Formula & Symmetry & Functional & Wulff-averaged surface energy [J/m2] & Largest {hkl} Wulff area fraction [%] & Degree of flatness of the equilibrium particle shape & Elongation of the Wulff shape & Sphericity of the Wulff shape & 5 nm particle formation energy [eV/atom] \\
\hline
scandium carbodiimide & P6$_{3}$/mcm, no. 193 & r2SCAN & 0.64 & 70 & 1 & 1.72 & 0.88 & -0.759 \\